[r²SCAN, from the optical spectrum] PtSbTe [P213]: Drude plasma energy ħω_p = 3.97 eV
[HSE06] SiTeS [C2/m, No. 12]: theoretical smallest valence-to-conduction band separation at the same k-point = 2.32 eV, theoretical band gap with SOC = 1.89 eV